We ran r2SCAN+rVV10 on tetrakis(dimethylamido)zirconium adsorbed on model native oxide of Cu: Cu₂O(100), bridging OH coverage 5.6 per nm² (simulation cell cross-section 1.43 nm²) (remark: includes a rearrangement of the surface) and found that its minimum interatomic distance between Zr of the adsorbed molecule and O of the substrate surface is 2.20 Å, its minimum interatomic distance between N of the adsorbed molecule and Cu of the substrate surface is 1.89 Å, its minimum interatomic distance between N of the adsorbed molecule and H of the substrate surface is 2.36 Å, its maximum fractional increase in the molecule's Zr-N bond length upon adsorption is 17 % and its net molecular charge in the adsorbed state (Bader partitioning) is 0.26 e.